r²SCAN predicts that an O atom (bonded to 3 Hf at 2.02 to 2.12 Å; 2.2 Å from the defect's centre; 3.8 Å into the monoclinic HfO2(010) from the electrode's outer plane) at an O vacancy (1.9 Å into the monoclinic HfO2(010) from the electrode's outer plane) in a stack of W(110)/m-HfO2(010)/W(110) MIM structure with 5.6 added oxygen atoms per nm² (remark: one small model of the interface) has a Bader charge on O in the ground state of -1.36 e and an increase in electron population on the core-hole atom from states within about 1 eV of the Fermi energy of 0.00. RPBE//rev-vdW-DF2 predicts that the reaction H2* → 2 H* on Ir(211) precovered with 2.2 acac per nm² (1.82 nm² cell, acac: acetylacetonate) (remark: the saddle is mainly another motion than the bond's breaking) has a reverse barrier referenced to the products adsorbed separately of 0.96 eV and a transition-state energy referenced to the vapor-phase reactant of 0.37 eV. r²SCAN gives an O atom (bonded to 1 In and 2 Ga; 3.63 Å from the defect) at interstitial H (charge -1; as a hydroxyl; nearest metals Ga at 2.3 Å, Ga at 2.4 Å, In at 2.8 Å, In at 3.0 Å and In at 3.1 Å) in indium gallium oxide (amorphous, 3 In per 1 Ga) (remark: such values missed their lab check; a learned potential made the glass; it may ionize in a larger cell; metals trap two of the electrons, and in HSE06 such forms are almost never as stable as charge +1) a ¹⁷O NMR quadrupolar coupling parameter C_Q of 5.25 MHz and a quadrupole asymmetry parameter η of 0.60. r2SCAN+rVV10 gives a shorted thin-film capacitor of wurtzite-structured Al0.67Sc0.33N(0001) with Ti-terminated TiN(111) as top and bottom electrodes (8 cation planes thick, ordered alloy with zigzag chains of the rarer cation, rock-salt TiN strained to fit the film, abrupt single-domain model, with Ta in place of the metal of the electrode's first plane at its top interface, at the bottom electrode) (remark: this method missed its lab check; the electrode is strained by up to 5.6%; an electrode reconstructed; includes any change in the interface's bonding) an electron barrier change ΔΦ_n upon polarization switching (away from the electrode minus toward it) of -1.05 eV and an effective screening length λ_eff of -0.041 Å. r²SCAN predicts that Pd on Ga's site in GaAl3P4 (space group P-43m) (an ordered alloy) (remark: the spin is unsure) has a number of unpaired electrons per defect of charge +2 of 1, a number of unpaired electrons per defect of charge -2 of 1, a μ_Pd in the PAW sphere at defect charge state q = +2 of 0.23 Bohr magnetons and a μ_Pd in the PAW sphere at defect charge state q = -2 of 0.37 Bohr magnetons. PBEsol ΔSCF on r2SCAN+rVV10 geometries gives a Si atom (in Cl3Si; bonded to 3 Cl, and to 3 Co of the surface) of the adsorbed product of the step SiCl4 → SiCl3* + Cl* on bare Co(0001) surface (surface coverage 1.19 nm⁻²) (remark: its lab check passed, but had no case like this; the product may have lower forms) a Si 2p3/2 binding energy (referenced to the Fermi level, calibrated to one measured line) of 101.30 eV. r2SCAN+rVV10 predicts that wurtzite Al0.75Sc0.25N with Be on 8.33% of the cation sites and O on 8.33% of the anion sites (stress-free, one quasi-random Al32Sc12Be4N44O4 cell, uniform polarization reversal through the layered hexagonal structure) (remark: this method missed its lab check; real films switch at far lower fields) has an ideal coercive field from the steepest point of the switching energy profile, forward of 16.1 MV/cm and an intrinsic coercive field from max. dE/dP along the path, backward switching of 15.4 MV/cm. GGA-PBEsol predicts that the band of the antisymmetric N-C stretch of CH3 bonded to N (mixed with the rock of CH3 bonded to N; one mode per cell) at the reacting site before the step O-Hf(C5H5)(NMe2)(OH)* + H2O → O-Hf(C5H5)(OH)2* + HNMe2 (earlier: HfCp(NMe2)3 binds at O-H and loses NMe2 as HNMe2, then H2O replaces the grafted group's NMe2 with OH, releasing HNMe2) on hydroxylated α-cristobalite SiO2(101) (single silanols, 4.9 OH/nm²) (computational cell 1.6 nm² in area) (remark: such values missed their lab check in r2SCAN+rVV10) has a wave number (harmonic) of 1148 cm^-1.